DFT (r2SCAN) predicts that InScN2 (P3m1) has a B_0 of 136 GPa.

DFT (PBEsol) gives CdS4Zn3 (Pm, monoclinic) (-2.4% equibiaxial strain in (100), other strain components zero) a strain energy per atom of 13.89 meV per atom and an average in-plane normal stress (+ tensile, − compressive) of -4.443 GPa.

MACE-MPA-0 (machine-learned potential) gives CoMnO6Y2 (P-6m2, hexagonal) (remark: not the ground state) a c44 of 88.90 GPa.

HSE06@PBE predicts that CNaO3Rb (P3m1, trigonal) (-0.5% axial strain in the [0001] direction) has a theoretical minimum direct band gap of 4.740 eV.